Calculated properties

We ran r²SCAN+U on Mn(NO3)2 (manganous nitrate) (space group Pa-3) and found that its crystal density is 2.64 g/cc and its formation energy with respect to competing phases is -4 meV per atom. Experimentally, Mn(NO3)2 (phase not stated) has a density of 2.2 g/cm³. When the Ag6SbF12(01-12) surface (space group R-3) is calculated with DFT-r2SCAN, the surface energy γ is 0.29 J m-2. When MnRu2Al3 (space group P4/mmm) is calculated with DFT-r2SCAN, the net magnetic moment μ is 0.00 μB per atom. We ran DFT-r2SCAN on the CaNi2Ge2(103) surface (space group I4/mmm) (ISPIN = 1) and found that its surface energy γ is 1.05 J m-2.